When Ta2W6NbMo (space group Amm2, orthorhombic) is calculated with optB86b-vdW (remark: doubtful: it includes the strain energy of another functional's geometry), the enthalpy of mixing ΔH_mix from the Fmm2 end members TaW3Mo and TaW3Nb is -16.28 meV atom⁻¹.